First-principles data

Calculations on a Tl_Si center in diamond cubic silicon in Fd-3m, cubic (total magnetic moment 1 μB for q = 0 and 0 μB for q = -1) with HISS (remark: such barriers missed their lab check, and real ones can be far lower) yield a classical electron trapping barrier from configuration-coordinate potential energy curves, defect charge 0 before capture of 1.07 eV.

Calculations on a Co_Si center in 4H-silicon carbide (Si_h site, net magnetic moment 3 μB at q = 0 and 4 μB at q = -1, not the lowest-energy form but a metastable one at q = 0) with DD-r²SCAN (remark: the spin is unsure; from an extrapolated curve; such barriers missed their lab check, and real ones can be far lower) yield a classical barrier for hole capture at charge state -1 (configuration-coordinate diagram) of 0.57 eV.

Calculations on Mg_Si-Vac_N in β-silicon nitride in P63/m, hexagonal (N site with Si coordination number 3 and average bond distance 1.73 Å, supercell moment 1 μB for charge 0, 0 μB for charge -1) with r2SCAN meta-GGA (remark: one charge is never the lowest (negative U); such barriers missed their lab check, and real ones can be far lower) yield a classical electron trapping barrier from configuration-coordinate potential energy curves, defect charge 0 before capture of 1.70 eV.

Calculations on a Ti_Hf center in monoclinic hafnia (total magnetic moment 0 μB for q = 0 and 1 μB for q = -1) with HSE06 hybrid DFT (remark: such barriers missed their lab check, and real ones can be far lower) yield a classical electron trapping barrier from configuration-coordinate potential energy curves, defect charge 0 before capture of 0.21 eV and a nonradiative electron capture barrier in the Marcus approximation, charge state 0 before capture of 0.22 eV.

Calculations on a Pb_Ga center in wurtzite gallium nitride (total magnetic moment 0 μB for q = +1 and 1 μB for q = 0) with DD-r²SCAN (remark: from an extrapolated curve; such barriers missed their lab check, and real ones can be far lower) yield a classical electron trapping barrier from configuration-coordinate potential energy curves, defect charge +1 before capture of 0.01 eV.

Calculations on a Cr_In center in bixbyite indium(III) oxide in Ia-3, cubic (In site with O coordination number 6 and average bond distance 2.19 Å, supercell moment 1 μB for charge +2, 2 μB for charge +1) with HSE06 hybrid DFT (remark: the host also self-traps holes; such barriers missed their lab check, and real ones can be far lower) yield a classical barrier for hole capture at charge state +1 (configuration-coordinate diagram) of 0.06 eV and a Marcus barrier for hole capture in charge state +1 of 0.06 eV.

With r2SCAN meta-GGA, we obtain for interstitial N in InGaZnO4 in P2/m (with its cations ordered, net spin 2 μB at charge +1 and 1 μB at charge 0, in a metastable form at charge +1) (remark: one charge is never the lowest (negative U); such barriers missed their lab check, and real ones can be far lower) a classical electron trapping barrier from configuration-coordinate potential energy curves, defect charge +1 before capture of 0.03 eV, a nonradiative electron capture barrier in the Marcus approximation, charge state +1 before capture of 0.02 eV, a classical barrier for hole capture at charge state 0 (configuration-coordinate diagram) of 0.00 eV and a Marcus barrier for hole capture in charge state 0 of 0.01 eV.

Calculations on C on O's site in beta-Ga2O3 in C2/m (on the O site with 3 Ga neighbours at a mean 1.91 Å, net spin 1 μB at charge +3 and 0 μB at charge +2, in a metastable form at charge +3) with r2SCAN meta-GGA (remark: it has rearranged away from the named sites; one charge is never the lowest (negative U); the host also self-traps holes; such barriers missed their lab check, and real ones can be far lower) yield a classical barrier for hole capture at charge state +2 (configuration-coordinate diagram) of 0.03 eV and a Marcus barrier for hole capture in charge state +2 of 0.03 eV.

With r2SCAN meta-GGA, we obtain for S_O-Vac_O in quartz (silica) in P3221, trigonal (total magnetic moment 0 μB for q = 0 and 1 μB for q = -1) (remark: the same atoms are lower as another defect; from an extrapolated curve; such barriers missed their lab check, and real ones can be far lower) a classical electron trapping barrier from configuration-coordinate potential energy curves, defect charge 0 before capture of 0.41 eV and a nonradiative electron capture barrier in the Marcus approximation, charge state 0 before capture of 0.40 eV.

Calculations on an Os_Ge center in diamond-cubic germanium (total magnetic moment 0 μB for q = 0 and 1 μB for q = -1) with HISS (remark: from an extrapolated curve; such barriers missed their lab check, and real ones can be far lower) yield a classical electron trapping barrier from configuration-coordinate potential energy curves, defect charge 0 before capture of 0.00 eV and a classical barrier for hole capture at charge state -1 (configuration-coordinate diagram) of 2.37 eV.